We ran hybrid DFT (HSE06) on face-centered cubic zinc (remark: doubtful) and found that its mean carrier speed at the Fermi energy is 15.07 10⁵ m/s and its energy relative to hcp is 41.02 meV atom⁻¹.

We ran optB86b-vdW on CuZr3 (P4/mmm, no. 123) (remark: doubtful) and found that its mean carrier speed at the Fermi energy is 2.633 10⁵ m/s.

When Ti3Sn (Pm-3m) (-0.5% uniaxial strain along [111]) is calculated with DFT (r2SCAN) (remark: doubtful), the mean carrier speed at the Fermi energy is 1.901 10⁵ m/s.

When InAuSc2 (P4/mmm, no. 123) (at 0.5 GPa) is calculated with TASK (remark: doubtful), the mean carrier speed at the Fermi energy is 4.761 10⁵ m/s.